Computed values

With B3LYP-D4/C-PCM, we obtain for the second transition state in the aqueous cleavage of the Si-H bond of SiF3-H by HF with H3O⁺ (3 further explicit waters, etchant at 1 mol/L, its parts already together, associative path; at this point: Si-H breaks and H transfer) a silicon–hydrogen separation along the bond to the leaving group of 1.637 angstrom and an absolute value of the imaginary frequency of 569 cm^-1.